Computed values

formula, space group, system, method, remark, result, measured
Sr2AuP, No. 160, -, HSE06, doubtful, directional harmonic mean hole mass ⟨1/mh*⟩⁻¹ 1.563 mₑ, -
C6H16Ga2Cl4N2, No. 2, -, rVV10, -, directional harmonic mean hole mass ⟨1/mh*⟩⁻¹ 2.396 mₑ, -
KCrS2O8, P-3, -, r²SCAN, doubtful, directional harmonic mean hole mass ⟨1/mh*⟩⁻¹ 8.619 mₑ, -
InGaMgO4, No. 160, -, LDA, doubtful, directional harmonic mean hole mass ⟨1/mh*⟩⁻¹ 2.398 mₑ, -
SrCa2WN4, No. 31, -, TASK, doubtful, directional harmonic mean hole mass ⟨1/mh*⟩⁻¹ 1.833 mₑ, -
C13H10P4O5, C2, -, TASK, doubtful, directional harmonic mean hole mass ⟨1/mh*⟩⁻¹ 3.257 mₑ, -
Mg2CuAlSe4, No. 121, -, LDA, -, directional harmonic mean hole mass ⟨1/mh*⟩⁻¹ 0.556 mₑ, -
CdZnGeSe4, No. 82, -4.5% biaxial strain in the (001) plane, PBEsol+D3, doubtful, directional harmonic mean hole mass ⟨1/mh*⟩⁻¹ 0.720 mₑ, -
SiP2O6F2, No. 147, +0.75% biaxial strain in the (0001) plane, rev-vdW-DF2, doubtful, directional harmonic mean hole mass ⟨1/mh*⟩⁻¹ 2.741 mₑ, -
LiZrRhGe, No. 216, -, PBEsol, -, directional harmonic mean hole mass ⟨1/mh*⟩⁻¹ 0.918 mₑ; Hill-averaged shear modulus GH 71.17 GPa; Hill Young's modulus EH 184.1 GPa; elastic tensor component C11 205.8 GPa; elastic tensor component C12 119.8 GPa, -
C6H3F3, No. 15, at 2 GPa, rVV10, doubtful, directional harmonic mean hole mass ⟨1/mh*⟩⁻¹ 3.194 mₑ, -
C2H9N4O4As, Cc, -, HSE06+D3, doubtful, directional harmonic mean hole mass ⟨1/mh*⟩⁻¹ 4.418 mₑ, -
Sr4Sn3O10, No. 139, -, r²SCAN+rVV10, -, directional harmonic mean hole mass ⟨1/mh*⟩⁻¹ 1.262 mₑ, -
C26H10F4S4, P21/c, at 2 GPa, LDA, doubtful, directional harmonic mean hole mass ⟨1/mh*⟩⁻¹ 3.594 mₑ, -
ordered Mg0.5Cd0.25Zn0.25Se, No. 8, -, PBEsol, -, directional harmonic mean hole mass ⟨1/mh*⟩⁻¹ 0.306 mₑ, -
Pb2SSe, P4mm, -, LDA, doubtful: the gap is so narrow that the bands may be inverted, directional harmonic mean hole mass ⟨1/mh*⟩⁻¹ 0.124 mₑ, -
Ba2ZnS3, Pnma, -, r²SCAN, -, directional harmonic mean hole mass ⟨1/mh*⟩⁻¹ 0.792 mₑ, -
Cs2AgBr7, No. 139, -, MS1, doubtful, directional harmonic mean hole mass ⟨1/mh*⟩⁻¹ 0.791 mₑ, -
tellurium, No. 76, -, r²SCAN+D3(BJ), -, directional harmonic mean hole mass ⟨1/mh*⟩⁻¹ 0.379 mₑ; Hill-averaged shear modulus GH 13.40 GPa; Hill Young's modulus EH 30.71 GPa; Poisson's ratio νH in the Hill approximation 0.146, "Te (P3121): hole mass = 0.19 m_e, shear modulus = 15.7 GPa (291 K), Young's modulus = 41 GPa; Te (hexagonal, P3121): Poisson's ratio = 0.33"
As2S2Se, No. 166, +0.75% biaxial strain in the (0001) plane, r²SCAN, -, directional harmonic mean hole mass ⟨1/mh*⟩⁻¹ 0.568 mₑ, -
ordered GeS0.2Se0.6Te0.2, No. 107, -, mBEEF, -, directional harmonic mean hole mass ⟨1/mh*⟩⁻¹ 0.120 mₑ, -
hexalithium uranate, No. 166, -, PBEsol+U+SOC, -, directional harmonic mean hole mass ⟨1/mh*⟩⁻¹ 2.459 mₑ, -
ZrSnPtS6, No. 156, -, rev-vdW-DF2, -, directional harmonic mean hole mass ⟨1/mh*⟩⁻¹ 1.315 mₑ, -
BeAg2GeO4, I-4, -, PBEsol, -, directional harmonic mean hole mass ⟨1/mh*⟩⁻¹ 2.741 mₑ, -